Calculated properties

Task: estimate the HSE06 (partly with r²SCAN force constants) + T-matrix and Boltzmann transport result for Ni incorporated on the C sublattice in 4H-SiC (4H, C(k) site, neutral charge state, defect concentration 1×10²⁰ cm⁻³) (remark: the same calculation in r2SCAN missed its lab check; from a small supercell, whose images affect the defect strongly).
Answer: mean phonon-defect scattering rate from the mass change alone (2 THz) 0.22 ns⁻¹, mean phonon-defect scattering rate from the mass change alone (3 THz) 1.3 ns⁻¹, mean phonon-defect scattering rate from the mass change alone (4 THz) 5.6 ns⁻¹, mean phonon-defect scattering rate from the mass change alone (6 THz) 76 ns⁻¹, mean phonon-defect scattering rate from the mass change alone (8 THz) 120 ns⁻¹ and mean phonon-defect scattering rate from the mass change alone (12 THz) 52 ns⁻¹

Task: estimate the PBE0-D3(BJ)//ωB97X-D3(BJ) result for the ionizing electron–GaH(OH)₂ collision in the gas phase that yields the GaH(OH) cation, a neutral OH fragment and 2 free electrons (remark: not checked against measurements).
Answer: thermochemical threshold energy at 0 K 11.61 eV

Task: estimate the r2SCAN meta-GGA result for RuAl in #221 (under [100] uniaxial compressive stress) (remark: the structure may change to another form before the highest stress; past the first instability in r2SCAN).
Answer: stiffness of the softest long-wavelength acoustic wave (at 19.5% compressive strain) -162.9 GPa and stiffness of the softest long-wavelength acoustic wave (at 30% compressive strain) -108.0 GPa

Task: estimate the harmonic transition-state theory on rev-vdW-DF2 result for the reaction H2* + F* → HF* + H* on Si-terminated hexagonal MoSi2(10-11) (remark: this method missed its lab check on barriers; DFT didn't follow the whole path).
Answer: log10 of the forward rate constant in s⁻¹ (200 °C, per site at unit coverages) -3.8, log10 of the forward rate constant in s⁻¹ (300 °C, per site at unit coverages) -1.6, log10 of the forward rate constant in s⁻¹ (400 °C, per site at unit coverages) 0.0 and log10 of the backward rate constant in s⁻¹ (300 °C, per site at unit coverages) 6.1

Q: What does DFT-LDA give for layered hexagonal (held flat) GaN with In on 33.3% of the cation sites (stress-free, one quasi-random Ga32In16N48 cell) (remark: not checked against measurements)?
A: The lattice constant a is 3.411 Å and the lattice constant c is 4.794 Å.

Task: estimate the DFT (PBEsol) result for the perovskite phase of SrZrO₃ ((001) layer biaxially strained by -2%, P21/m space group, pseudocubic a axis no longer than b) (remark: the same calculation in PBEsol on the r2SCAN+rVV10 structure missed its lab check).
Answer: optical permittivity along a 4.67, optical permittivity along b 4.65 and optical permittivity along c 4.70

Q: What does HISS give for near-interfacial V_O in an amorphous HfO₂/InGa₃Zn₂O₈ bilayer, both layers amorphous (6.3 Å into the amorphous InGa3Zn2O8 from interface 1, total charge 0, reaction: the O vacancy + H2 → 2 H on its cations) (remark: one path at one site in one model; an end point may not be fully relaxed; the path dips below its start; not checked against measurements)?
A: The forward barrier is 0.89 eV and the reaction energy (final less initial state) is -0.76 eV.

Task: estimate the ωB97M-V/SMD//B3LYP-D4 result for the hydrolysis of the Si–Cl bond of SiCl₂(OH)-Cl in water (+3 explicit H2O, pure H2O, associative) (remark: this method missed its lab check; the change with temperature is unreliable).
Answer: Gibbs energy barrier at 80 °C (largest rise from the reactants or any minimum reached first) 42.1 kJ/mol, log10 of the Eyring rate per bond in s⁻¹ (80 °C, in pure water) 6.6, Gibbs energy barrier at 160 °C (largest rise from the reactants or any minimum reached first) 54.2 kJ/mol and log10 of the Eyring rate per bond in s⁻¹ (160 °C, in pure water) 6.4

Q: What does r²SCAN+rVV10 give for tetragonal (P42/nmc) Hf₀.₅Zr₀.₅O₂ co-doped with 9.38 at.% Ga and 9.38 at.% V (cation basis) (fully relaxed, single Hf₁₃Zr₁₃Ga₃V₃O₆₄ SQS) (remark: the tetragonal cell is distorted, and is tetragonal only on average)?
A: The mean Bader charge of Ga is 2.00 e, the mean Bader charge of Hf is 2.73 e, the mean Bader charge of Zr is 2.69 e, the mean Bader charge of V is 2.36 e and the mean Bader charge of O is -1.31 e.

Task: estimate the rev-vdW-DF2//r²SCAN+rVV10 result for the reaction MoOF4 → MoF4* + O* on Co(0001) (clean surface) (0.84 nm² supercell) (remark: not checked against measurements; a structure isn't fully relaxed).
Answer: reaction energy (from the separated reactants to the adsorbed products) -1.13 eV

Q: What does optB88-vdW//rev-vdW-DF2 give for adsorbed CH₃F on the Si termination of C49-TiSi₂(021) (indexed with a < c < b) (remark: the same calculation in rev-vdW-DF2 missed its lab check)?
A: The adsorption energy (negative if bound) is -0.24 eV and the formation energy (against CH4(g), HF(g) and H2(g)) is 0.84 eV.

Q: What does HSE06 on r²SCAN+rVV10 geometries give for 2H-MoSe2 (P63/mmc) with Ta on 12.5% of the Mo sites (2.0×10²¹ cm⁻³) (bulk layered crystal, periodic array of neutral dopants, at the undoped r2SCAN+rVV10 lattice, no spin-orbit coupling) (remark: not checked against measurements)?
A: The magnetic moment per dopant is 0.33 μB, the magnetic moment on Ta is 0.05 μB and the magnetic moment on Ta's neighbors is 0.01 μB.

Q: What does B3LYP-D4/C-PCM with no outer waters give for [Zn(NH₃)₄]2+ in water (T-4 geometry, singlet spin state)?
A: The highest harmonic wavenumber is 3558 cm-1.

Q: What does r²SCAN+rVV10 give for NMe3 adsorbed on dried amorphous SiO2, with strained, exposed Si and 1.4 free OH per nm² (coverage 0.69 × 10¹⁴ cm⁻², molecular state) (remark: one small patch, and a learned potential made the glass; the surface is metastable, as it has a lower form)?
A: The deformation energy of the surface is 1.20 eV, the deformation energy of the adsorbate is 0.13 eV, the interaction energy of the deformed adsorbate and surface is -3.16 eV and the nonlocal dispersion term of the adsorption energy is -0.32 eV.

Q: What does ωB97M-V/C-PCM//B3LYP-D4 give for the aqueous cleavage of the Si-H bond of Si(SiH3)3-H (a cluster model of silicon) by OH⁻ with N(CH3)4⁺ (3 additional explicit water molecules, 1 M preassociated etchant, associative pathway) (remark: this method missed its lab check)?
A: The Gibbs energy of the reactant complex relative to the separated reactants (25 °C) is 32.2 kJ/mol, the Gibbs energy of the first transition state relative to the separated reactants (Si-O forms, 25 °C) is 38.9 kJ/mol, the Gibbs energy of the first intermediate relative to the separated reactants (adduct, 25 °C) is 16.4 kJ/mol, the Gibbs energy of the second intermediate relative to the separated reactants (with the bond broken and a new group on the center, 25 °C) is 61.7 kJ/mol, the Gibbs energy of the third transition state relative to the separated reactants (2 H transfers, 25 °C) is 68.4 kJ/mol and the Gibbs energy of the product complex relative to the separated reactants (25 °C) is -61.3 kJ/mol.

Task: estimate the HISS result for F on O's site in amorphous InGaZnO4 of low density (5.24 g/cm³) (at an O site originally bonded to Ga at 1.87 Å, In at 2.11 Å, In at 2.15 Å, Fermi level at the conduction band minimum, against ½F2 and ½O2) (remark: a learned potential made the glass; not checked against measurements; one site in one model; in a larger cell the conduction band may take its electrons).
Answer: formation energy (charge -1) 0.88 eV